First-principles data

* Ni2Al3 [P-3m1], randomly placed interstitial O atoms, 3.0 per 100 lattice sites, begun near sites of Ni, with those atoms pushed between the sites instead: r²SCAN on PBEsol geometries (remark: not fully relaxed) change in energy per interstitial (if begun instead on the site that a learned potential chose) 0.75 eV, change in energy per interstitial (if begun instead on the site that a DFT search chose) 0.75 eV